* H-terminated Ge(100)-(2×1) (one H per dimer atom), etch step (*Ge)2(*GeH)GeH + CF3(g) → (*Ge)2(*GeH)Ge• + CHF3(g) (CF3• taking H), periodic slab with a lateral area of 1.28 nm²: HSE06-D3(BJ)//r²SCAN+rVV10 (remark: this method missed its lab check on barriers; no saddle was found; semilocal DFT tends to lower or remove radicals' barriers) ΔE_overall (maximum of later-state minus earlier-state energy, incl. desorption) 0.18 eV
* gas-phase reaction CH3NHCH2CH2N(CH3)CH3 → CH3NHCHCH2 + HN(CH3)2: r²SCAN+rVV10//PBE0-D3(BJ) (remark: the same calculation in ωB97M-V missed its lab check on main-group barriers) ΔH‡ at 298 K for one step 249.8 kJ mol⁻¹
* NiF2(110), reaction Ni(CH3)* + F* → Ni vacancy + NiF(CH3)(g) at a top Ni atom (originally bonded to 5 F), 1.20 nm² cell: ωB97M-V//r²SCAN+rVV10 (remark: not checked against measurements) E_des of the etch product 4.53 eV
* cluster of 6 W atoms on a single layer of 1T-PtSe2, no chemical reaction with the support: HSE06+D3(BJ)//r²SCAN+rVV10 (remark: the same calculation in r2SCAN+rVV10 missed its lab check; a larger cell may hold a lower, longer shape; rests on an intact structure that is metastable against reacting with the surface; the program warned about an electronic state; the flat form isn't level) energy of the heaped or upright form less the flat-lying form -2.78 eV